First-principles data

crystal & space group & system & functional & remark & result \\
\hline
BiGaPt$_{2}$Ti$_{2}$ & I$\bar{4}$2d, #122 & (112) facet, outermost layer half a plane of Ti, subsurface Ti and Pt, from the bulk band edges & r2SCAN meta-GGA & - & electron affinity (EA) 2.81 eV \\
Sc3S4 & C2/m & dilute C solute on S's site & r2SCAN meta-GGA & with a chemical potential of -2.29 eV for the replaced atom & enthalpy of dissolution of the solute from its elemental form 1.02 eV \\
Bi2MnS4 & C2/m & neutral Mn vacancy, site 2a at 0 0 0, Mn-rich & r2SCAN meta-GGA & - & formation energy before geometry optimization 3.34 eV; ΔM$_{tot}$ 5.2 μ_B \\
zinc orthostannate (Zn$_{2}$SnO$_{4}$) & Cmmm, #65 & neutral Zn vacancy, Zn-rich & r2SCAN meta-GGA & Another defect let the crystal relax to a form that is 15 meV per atom lower, so the crystal is unstable at 0 K, and these numbers are for the undistorted form & formation energy before geometry optimization 6.44 eV; ΔM$_{tot}$ 0.1 μ_B \\
zirconium triselenide (ZrSe$_{3}$) & P2$_{1}$/m, #11 & (10$\bar{1}$) facet, outermost layer Se, subsurface 2 Se, from the bulk band edges & HSE06 hybrid DFT & - & E$_{vac}$ − E$_{VBM}$ 5.53 eV \\
germanium (Ge) & - & defect pair of H in an interstitial position and substitutional Si & r2SCAN meta-GGA & - & (+1/-1) level relative to the valence band maximum 0.11 eV \\
Cs2PaF7 & C2/c & (20-1) surface, ending in F over F, from the bulk band edges & HSE06 hybrid DFT & - & electron affinity (EA) 3.42 eV \\
ordered AgIn$_{0.5}$Al$_{0.5}$O$_{2}$ & P$\bar{3}$m1, #164 & Sr on the Ag site & HSE06 hybrid DFT & - & (+1/0) level relative to the valence band maximum 1.99 eV; (+1/0) level's depth below the conduction band minimum 0.06 eV \\